DFT results

According to EAM (force field), Pt2Ta5Ti in P-4m2 has a bulk elastic modulus of 167 GPa.